Simulation summary

compound, symmetry, case, functional, remark, result, experiment
Y5ScSb6, "C2/m, monoclinic", "neutral vacancy on the Y sublattice (site 1 of 3), 36-atom supercell, elemental reference states", PBEsol, -, formation energy 4.8 eV, -
Mo3VS6Se2, "P3m1, trigonal", "neutral vacancy on the S sublattice (site 3 of 6), supercell size: 36 atoms", rVV10, -, density of states within about 0.4 eV of the Fermi level 0.240 states/eV per atom; spin polarisation near the Fermi level -23.87 %; net spin moment of the cell 2.477 μB; largest spin moment on one atom 0.772 μB, -
Th2NSbO(1 0 0) slab, "I-4m2, tetragonal", t_film = 10.0 Å, PBEsol, -, surface energy 1.5 J/m2, -
RuFeP4, "P2/m, monoclinic", "neutral vacancy on the Ru sublattice, 24-atom supercell, elemental reference states", MS-B86bl, doubtful: it includes the strain energy of another functional's geometry, formation energy 4.2 eV, -
TaMoFe4, -, "thin (10-10)-oriented layer, approx. thickness 8 Å, Mn instead of the outermost Fe", PBEsol, -, magnetic moment 0.8 μB/atom, -
ordered Sn0.125Ge0.75Si0.125, "Cm, monoclinic", "neutral vacancy on the Ge sublattice (site 6 of 6), 32-atom supercell, elemental reference states", HSE06, doubtful: it includes the strain energy of another functional's geometry, formation energy 2.4 eV, -
K2MgH4(1 0 0) slab, "I4/mmm, tetragonal", t_film = 10.0 Å, PBEsol, -, electron affinity 0.9 eV, -
Y2Ir4NiGa3, "C222, orthorhombic", -, HSE06, doubtful: it relaxed to a cell whose proportions differ from the given one's by over 8%, density of states within about 0.4 eV of the Fermi level 0.417 states/eV per atom, -
hexagonal WSi2, P6222, -, SCAN, -, formation energy -0.2 eV/atom, "WSi2 (tetragonal, I4/mmm): formation enthalpy = -22.4 kcal/mol, or -0.324 eV/atom"
CrMn2Ni(1 1 0) slab, "Fm-3m, cubic", t_film = 4.0 Å, r2SCAN, -, surface energy 1.5 J/m2, -
Zr2FeSi2(1 0 0) slab, "P4/mbm, tetragonal", t_film = 12.3 Å, BEEF-vdW, -, work function 3.9 eV, -
TiCo3Al2, "Cmmm, orthorhombic", -, PBEsol, -, bulk modulus 187 GPa, -